{"formula": "AlPt4Y", "sg": "Cmmm", "xc": "r2SCAN meta-GGA", "remark": "metallic, and in good metals electrons carry most of the heat", "bulk modulus divided by modulus of rigidity": 2.93, "speed of sound (longitudinal) [km/s]": 4.37, "shear sound velocity [km/s]": 2.12, "mean sound velocity v_m [km/s]": 2.38, "Debye temperature [K]": 273, "minimum lattice thermal conductivity [W/mK]": 0.71}
{"formula": "Pt2SrSi2", "sg": "P4/nmm", "xc": "r2SCAN meta-GGA", "remark": "metallic, and in good metals electrons carry most of the heat", "bulk modulus divided by modulus of rigidity": 2.89, "speed of sound (longitudinal) [km/s]": 4.35, "shear sound velocity [km/s]": 2.12, "mean sound velocity v_m [km/s]": 2.38, "Debye temperature [K]": 269, "minimum lattice thermal conductivity [W/mK]": 0.69}
{"formula": "PtBa2O4", "sg": "I41/acd", "xc": "r2SCAN meta-GGA", "bulk modulus divided by modulus of rigidity": 3.52, "speed of sound (longitudinal) [km/s]": 4.46, "shear sound velocity [km/s]": 2.02, "mean sound velocity v_m [km/s]": 2.28, "Debye temperature [K]": 271, "minimum lattice thermal conductivity [W/mK]": 0.76}
{"formula": "Ti3RhBa4O12", "sg": "P3m1", "xc": "r2SCAN meta-GGA", "remark": "metallic, and in good metals electrons carry most of the heat", "bulk modulus divided by modulus of rigidity": 1.82, "speed of sound (longitudinal) [km/s]": 6.11, "shear sound velocity [km/s]": 3.44, "mean sound velocity v_m [km/s]": 3.83, "Debye temperature [K]": 482, "minimum lattice thermal conductivity [W/mK]": 1.3}
{"formula": "IrSrRbH6", "sg": "F-43m", "xc": "r2SCAN meta-GGA", "bulk modulus divided by modulus of rigidity": 2.16, "speed of sound (longitudinal) [km/s]": 3.40, "shear sound velocity [km/s]": 1.82, "mean sound velocity v_m [km/s]": 2.03, "Debye temperature [K]": 252, "minimum lattice thermal conductivity [W/mK]": 0.68}
{"formula": "Sm(HCO2)3", "sg": "R3m", "xc": "r2SCAN meta-GGA", "bulk modulus divided by modulus of rigidity": 2.48, "speed of sound (longitudinal) [km/s]": 6.05, "shear sound velocity [km/s]": 3.10, "mean sound velocity v_m [km/s]": 3.47, "Debye temperature [K]": 482, "minimum lattice thermal conductivity [W/mK]": 1.5}
{"formula": "CrMn2GeS6", "sg": "R3", "xc": "r2SCAN meta-GGA", "remark": "metallic, and in good metals electrons carry most of the heat", "bulk modulus divided by modulus of rigidity": 2.14, "speed of sound (longitudinal) [km/s]": 5.86, "shear sound velocity [km/s]": 3.14, "mean sound velocity v_m [km/s]": 3.51, "Debye temperature [K]": 399, "minimum lattice thermal conductivity [W/mK]": 0.98}
{"formula": "CaGa2O4", "sg": "Pna21", "xc": "r2SCAN meta-GGA", "bulk modulus divided by modulus of rigidity": 2.13, "speed of sound (longitudinal) [km/s]": 5.68, "shear sound velocity [km/s]": 3.05, "mean sound velocity v_m [km/s]": 3.41, "Debye temperature [K]": 431, "minimum lattice thermal conductivity [W/mK]": 1.2}
{"formula": "AgSn4P6O24", "sg": "P-1", "xc": "r2SCAN meta-GGA", "bulk modulus divided by modulus of rigidity": 1.89, "speed of sound (longitudinal) [km/s]": 5.25, "shear sound velocity [km/s]": 2.93, "mean sound velocity v_m [km/s]": 3.26, "Debye temperature [K]": 410, "minimum lattice thermal conductivity [W/mK]": 1.1}
{"formula": "C5H11N2O5P", "sg": "P-1", "xc": "r2SCAN+rVV10", "bulk modulus divided by modulus of rigidity": 3.03, "speed of sound (longitudinal) [km/s]": 4.36, "shear sound velocity [km/s]": 2.09, "mean sound velocity v_m [km/s]": 2.35, "Debye temperature [K]": 337, "minimum lattice thermal conductivity [W/mK]": 1.1}
{"formula": "In4Pt3RhSr2", "sg": "P-4m2", "xc": "r2SCAN meta-GGA", "remark": "metallic, and in good metals electrons carry most of the heat", "bulk modulus divided by modulus of rigidity": 5.01, "speed of sound (longitudinal) [km/s]": 3.46, "shear sound velocity [km/s]": 1.37, "mean sound velocity v_m [km/s]": 1.56, "Debye temperature [K]": 163, "minimum lattice thermal conductivity [W/mK]": 0.43}
{"formula": "Ni4La2GeSi3", "sg": "P-4m2", "xc": "r2SCAN meta-GGA", "remark": "metallic, and in good metals electrons carry most of the heat", "bulk modulus divided by modulus of rigidity": 2.11, "speed of sound (longitudinal) [km/s]": 5.54, "shear sound velocity [km/s]": 2.99, "mean sound velocity v_m [km/s]": 3.34, "Debye temperature [K]": 392, "minimum lattice thermal conductivity [W/mK]": 1.0}
{"formula": "Ca2O2F2", "sg": "C2/m", "xc": "r2SCAN meta-GGA", "bulk modulus divided by modulus of rigidity": 2.11, "speed of sound (longitudinal) [km/s]": 6.96, "shear sound velocity [km/s]": 3.75, "mean sound velocity v_m [km/s]": 4.19, "Debye temperature [K]": 530, "minimum lattice thermal conductivity [W/mK]": 1.5}
{"formula": "Sc2PdZn", "sg": "P4/mmm", "xc": "r2SCAN meta-GGA", "remark": "metallic, and in good metals electrons carry most of the heat", "bulk modulus divided by modulus of rigidity": 2.25, "speed of sound (longitudinal) [km/s]": 5.17, "shear sound velocity [km/s]": 2.73, "mean sound velocity v_m [km/s]": 3.05, "Debye temperature [K]": 346, "minimum lattice thermal conductivity [W/mK]": 0.86}
{"formula": "SnAu3Ca2", "sg": "Pmm2", "xc": "r2SCAN meta-GGA", "remark": "metallic, and in good metals electrons carry most of the heat", "bulk modulus divided by modulus of rigidity": 2.78, "speed of sound (longitudinal) [km/s]": 3.15, "shear sound velocity [km/s]": 1.56, "mean sound velocity v_m [km/s]": 1.75, "Debye temperature [K]": 182, "minimum lattice thermal conductivity [W/mK]": 0.43}
{"formula": "Ba6Ca", "sg": "R-3m", "xc": "r2SCAN meta-GGA", "remark": "metallic, and in good metals electrons carry most of the heat", "bulk modulus divided by modulus of rigidity": 1.43, "speed of sound (longitudinal) [km/s]": 2.32, "shear sound velocity [km/s]": 1.39, "mean sound velocity v_m [km/s]": 1.54, "Debye temperature [K]": 116, "minimum lattice thermal conductivity [W/mK]": 0.18}
{"formula": "HfMgSc2As4", "sg": "P2/m", "xc": "r2SCAN meta-GGA", "remark": "metallic, and in good metals electrons carry most of the heat", "bulk modulus divided by modulus of rigidity": 1.57, "speed of sound (longitudinal) [km/s]": 5.31, "shear sound velocity [km/s]": 3.12, "mean sound velocity v_m [km/s]": 3.46, "Debye temperature [K]": 376, "minimum lattice thermal conductivity [W/mK]": 0.86}
{"formula": "Sn3Sc5Si", "sg": "P63/mcm", "xc": "r2SCAN meta-GGA", "remark": "metallic, and in good metals electrons carry most of the heat", "bulk modulus divided by modulus of rigidity": 1.39, "speed of sound (longitudinal) [km/s]": 5.40, "shear sound velocity [km/s]": 3.27, "mean sound velocity v_m [km/s]": 3.62, "Debye temperature [K]": 385, "minimum lattice thermal conductivity [W/mK]": 0.85}
{"formula": "InAsS4", "sg": "I-4", "xc": "r2SCAN+rVV10", "bulk modulus divided by modulus of rigidity": 1.92, "speed of sound (longitudinal) [km/s]": 3.37, "shear sound velocity [km/s]": 1.87, "mean sound velocity v_m [km/s]": 2.08, "Debye temperature [K]": 211, "minimum lattice thermal conductivity [W/mK]": 0.46}
{"formula": "MgHg2Te3", "sg": "Cc", "xc": "r2SCAN+rVV10", "bulk modulus divided by modulus of rigidity": 3.16, "speed of sound (longitudinal) [km/s]": 3.00, "shear sound velocity [km/s]": 1.41, "mean sound velocity v_m [km/s]": 1.59, "Debye temperature [K]": 146, "minimum lattice thermal conductivity [W/mK]": 0.31}
{"formula": "SrPd6Sn4", "sg": "P-6m2", "xc": "r2SCAN meta-GGA", "remark": "metallic, and in good metals electrons carry most of the heat", "bulk modulus divided by modulus of rigidity": 4.80, "speed of sound (longitudinal) [km/s]": 3.97, "shear sound velocity [km/s]": 1.60, "mean sound velocity v_m [km/s]": 1.81, "Debye temperature [K]": 200, "minimum lattice thermal conductivity [W/mK]": 0.55}
{"formula": "Ga4AuAg3Ca2", "sg": "P-4m2", "xc": "r2SCAN meta-GGA", "remark": "metallic, and in good metals electrons carry most of the heat", "bulk modulus divided by modulus of rigidity": 3.63, "speed of sound (longitudinal) [km/s]": 3.67, "shear sound velocity [km/s]": 1.65, "mean sound velocity v_m [km/s]": 1.86, "Debye temperature [K]": 202, "minimum lattice thermal conductivity [W/mK]": 0.52}
{"formula": "MoGeAs", "sg": "C2/m", "xc": "r2SCAN meta-GGA", "remark": "metallic, and in good metals electrons carry most of the heat", "bulk modulus divided by modulus of rigidity": 1.48, "speed of sound (longitudinal) [km/s]": 5.99, "shear sound velocity [km/s]": 3.57, "mean sound velocity v_m [km/s]": 3.95, "Debye temperature [K]": 459, "minimum lattice thermal conductivity [W/mK]": 1.1}
{"formula": "Ga4Au3La", "sg": "P4/mmm", "xc": "r2SCAN meta-GGA", "remark": "metallic, and in good metals electrons carry most of the heat", "bulk modulus divided by modulus of rigidity": 4.11, "speed of sound (longitudinal) [km/s]": 3.50, "shear sound velocity [km/s]": 1.50, "mean sound velocity v_m [km/s]": 1.70, "Debye temperature [K]": 185, "minimum lattice thermal conductivity [W/mK]": 0.49}
{"formula": "GaZn2LiSe4", "sg": "I-42m", "xc": "r2SCAN meta-GGA", "bulk modulus divided by modulus of rigidity": 2.10, "speed of sound (longitudinal) [km/s]": 4.25, "shear sound velocity [km/s]": 2.29, "mean sound velocity v_m [km/s]": 2.56, "Debye temperature [K]": 268, "minimum lattice thermal conductivity [W/mK]": 0.61}
{"formula": "Au6Pd3Mn2", "sg": "C2/m", "xc": "r2SCAN meta-GGA", "remark": "metallic, and in good metals electrons carry most of the heat", "bulk modulus divided by modulus of rigidity": 3.73, "speed of sound (longitudinal) [km/s]": 3.73, "shear sound velocity [km/s]": 1.66, "mean sound velocity v_m [km/s]": 1.87, "Debye temperature [K]": 220, "minimum lattice thermal conductivity [W/mK]": 0.61}
{"formula": "Mo3CoB3", "sg": "Cmcm", "xc": "r2SCAN meta-GGA", "remark": "metallic, and in good metals electrons carry most of the heat", "bulk modulus divided by modulus of rigidity": 1.57, "speed of sound (longitudinal) [km/s]": 8.28, "shear sound velocity [km/s]": 4.86, "mean sound velocity v_m [km/s]": 5.38, "Debye temperature [K]": 739, "minimum lattice thermal conductivity [W/mK]": 2.1}
{"formula": "In2Ti6N", "sg": "I4/mmm", "xc": "r2SCAN meta-GGA", "remark": "metallic, and in good metals electrons carry most of the heat", "bulk modulus divided by modulus of rigidity": 2.01, "speed of sound (longitudinal) [km/s]": 6.05, "shear sound velocity [km/s]": 3.31, "mean sound velocity v_m [km/s]": 3.69, "Debye temperature [K]": 435, "minimum lattice thermal conductivity [W/mK]": 1.1}
{"formula": "TiVCr", "sg": "Imma", "xc": "r2SCAN meta-GGA", "remark": "metallic, and in good metals electrons carry most of the heat", "bulk modulus divided by modulus of rigidity": 4.43, "speed of sound (longitudinal) [km/s]": 6.30, "shear sound velocity [km/s]": 2.62, "mean sound velocity v_m [km/s]": 2.97, "Debye temperature [K]": 367, "minimum lattice thermal conductivity [W/mK]": 1.1}
{"formula": "C17H11NO", "sg": "P-1", "xc": "r2SCAN+rVV10", "bulk modulus divided by modulus of rigidity": 2.84, "speed of sound (longitudinal) [km/s]": 3.69, "shear sound velocity [km/s]": 1.81, "mean sound velocity v_m [km/s]": 2.03, "Debye temperature [K]": 284, "minimum lattice thermal conductivity [W/mK]": 0.90}
{"formula": "Ir5CoW2", "sg": "Amm2", "xc": "r2SCAN meta-GGA", "remark": "metallic, and in good metals electrons carry most of the heat", "bulk modulus divided by modulus of rigidity": 1.88, "speed of sound (longitudinal) [km/s]": 5.39, "shear sound velocity [km/s]": 3.00, "mean sound velocity v_m [km/s]": 3.34, "Debye temperature [K]": 412, "minimum lattice thermal conductivity [W/mK]": 1.1}
{"formula": "Al2Cu4Pd", "sg": "I4/mmm", "xc": "r2SCAN meta-GGA", "remark": "metallic, and in good metals electrons carry most of the heat", "bulk modulus divided by modulus of rigidity": 3.35, "speed of sound (longitudinal) [km/s]": 5.32, "shear sound velocity [km/s]": 2.46, "mean sound velocity v_m [km/s]": 2.77, "Debye temperature [K]": 354, "minimum lattice thermal conductivity [W/mK]": 1.1}